CeMo2Fe10 [Immm] by r2SCAN -> volume per atom 13.8 Å³ per atom
CsNa2TaS4 [I-42m] by r2SCAN -> volume per atom 29.6 Å³ per atom
NbH3 [Fm-3m] by r2SCAN -> net spin moment 0.00 μB/atom
YZrBi [I4/mmm] by r2SCAN -> density 8.10 g/cm3, cohesive energy (E_coh) 4.71 eV/atom, D(EF) 0.866 per eV per atom
Ta3Te2Cl5 [P-1] by r2SCAN+rVV10 -> net spin moment 0.00 μB/atom
V3O7 [Cm] by HSE06 -> calculated direct gap Eg^dir 1.53 eV
EuBe2P2 [P-3m1] by r2SCAN -> formation energy per atom -0.85 eV/atom
NaVBr3 [R3c] by r2SCAN+U+rVV10 -> net spin moment 0.60 μB/atom
NaMgBO3 [C2/c] by HSE06 -> net spin moment 0.00 μB/atom
Zr5Al3O [P63/mcm] by r2SCAN -> net spin moment 0.00 μB/atom
ScB2C [Cmmm] by r2SCAN -> density 3.49 g/cm3, decomposition energy ΔEd (compound minus competing phases) 87 meV per atom, cohesive energy (E_coh) 6.60 eV/atom, D(EF) 0.26 per eV per atom
RbNdTe2 [P63/mmc] by PBE -> density 5.01 g/cm3
Na3Cu7S7 [R3m] by PBEsol -> net spin moment 0.00 μB/atom
LaV2Ru2Be [Cmcm] by r2SCAN+rVV10 -> formation energy per atom -0.34 eV/atom
cubic perovskite RbHgF3 [Pm-3m] by r2SCAN+rVV10 -> density 6.19 g/cm3, decomposition energy ΔEd (compound minus competing phases) 14 meV per atom, cohesive energy (E_coh) 3.04 eV/atom
TaRe3 [Fm-3m] by r2SCAN -> K0 338 GPa
NaBa2FeS4 [P-1] by r2SCAN -> density 3.80 g/cm3, decomposition energy ΔEd (compound minus competing phases) -2 meV per atom, cohesive energy (E_coh) 4.39 eV/atom
RaBaHf2O6 [Fm-3m] by HSE06 -> calculated direct gap Eg^dir 5.20 eV, density 9.18 g/cm3, decomposition energy ΔEd (compound minus competing phases) 1 meV per atom
MnFe2Ir4 [I4/mmm] by r2SCAN -> volume per atom 13.5 Å³ per atom
VReBr6 [P42/m] by r2SCAN+U+rVV10 -> calculated electronic band gap 1.05 eV
Na2BeO2 [Ibam] by an optimally tuned hybrid -> calculated electronic band gap 7.31 eV
CaRh6As4 [P-6m2] by PBE -> formation energy per atom -0.64 eV/atom
Cr3O8 [P21/c] by r2SCAN+U -> net spin moment 0.00 μB/atom
LiBe2H5 [P21] by PBE -> formation energy per atom -0.13 eV/atom